| Crystal | Symmetry | Theory | Energy of formation [eV/atom] |
|---|---|---|---|
| ordered HfTe$_{0.5}$Se$_{1.5}$ | Cm | r2SCAN+D3(BJ) | -1.40 |